Computed values

compound  space group  case  theory  work function [eV]
Hf6FeGa2  P-62m  (0001) surface, ending in half a plane of Hf3Fe over Hf3Ga2  r2SCAN  3.35
Pd2BaSbP  I4/mmm, No. 139  (101) surface plane, top layer Ba, then P  r2SCAN  2.94
La3CS2  Fddd, No. 70  (001) surface plane, top layer S, then C  r2SCAN  2.12
Hf2Fe12P7  P-6  (11-20) surface, ending in Fe over Fe2P  r2SCAN  4.19
Ge3Si13  P1, No. 1  (12-1) surface plane, top layer GeSi7, then Ge2Si6  r2SCAN  4.82
GaNiTa  F-43m, No. 216  (100) surface plane, top layer TaGa, then Ni  r2SCAN  4.26
Cd2Sr  Imma, No. 74  (011) surface plane, top layer Sr, then Cd  r2SCAN  2.69
AlIrTh  P-62m, No. 189  (11-20) surface plane, top layer Al, then 2 Th  r2SCAN  2.82
La2YB10O19  C2  (001) surface, ending in O over LaBO2  r2SCAN  2.66
CuGeSiP3  Cm, No. 8  (100) surface plane, top layer CuP, then SiP  r2SCAN  5.51
Al3Ca8  P-1, No. 2  (001) surface plane, top layer 3 Ca, then Al  r2SCAN  2.68
Mo3P  I-42m, No. 121  (110) surface plane, top layer Mo, then 2 Mo  r2SCAN  4.06